First-principles data

We ran r²SCAN on HSE06 geometries on an iridium dopant on a germanium site (IrGe) in argutite (GeO$_{2}$) (charge 0, spin 1/2, about D2h symmetry, nucleus: Ge with 6 O at 1.86 to 1.91 Å, 3.46 Å from the atom with the most spin, mean of 4 alike) and found that its ⁷³Ge quadrupolar coupling constant is 16.3 MHz and its Voronoi atomic spin population ρ is -0.001 electrons.